Crystal & Case & Theory & Remark & Standard redox potential (vs. SHE) [V] \\
\hline
the aqueous half-reaction [TiF3(OH)2]⁻ + H2O + H⁺ + e⁻ ⇌ [TiF3(OH)(H2O)2]⁻ & - & LC-ωPBE-D3(BJ)/SMD//B3LYP-D4 with no outer waters & the same calculation in ωB97M-V/SMD missed its lab check; the method's mean absolute error on like measurements is 0.44 V & -0.35 \\
the aqueous half-reaction [TiF(OH)(H2O)4]²⁺ + H⁺ + e⁻ ⇌ [TiF(H2O)5]²⁺ & - & r2SCAN-D4/SMD//B3LYP-D4 with no outer waters & the same calculation in ωB97M-V/SMD missed its lab check; the method's mean absolute error on like measurements is 0.26 V & 0.01 \\
the aqueous half-reaction [Ru(HO2)3(H2O)3]⁺ + e⁻ ⇌ [Ru(HO2)3(H2O)3] & ligand, in any protonation state: peroxide & r2SCAN-D4/SMD//B3LYP-D4 with 12 explicit outer waters & the method's mean absolute error on like measurements is 0.30 V & 0.33 \\
the aqueous half-reaction [VOF(OH)2] + 2 H2O + H⁺ + e⁻ ⇌ [VOF(OH)(H2O)3] & - & LC-ωPBE-D3(BJ)/SMD//B3LYP-D4 with no outer waters & the same calculation in ωB97M-V/SMD missed its lab check; the method's mean absolute error on like measurements is 0.44 V & 0.57 \\
the aqueous half-reaction [WOF4(H2O)] + e⁻ ⇌ [WOF4(H2O)]⁻ & - & PBE0-D3(BJ)/SMD//B3LYP-D4 with 12 explicit outer waters & the method's mean absolute error on like measurements is 0.19 V & 0.11 \\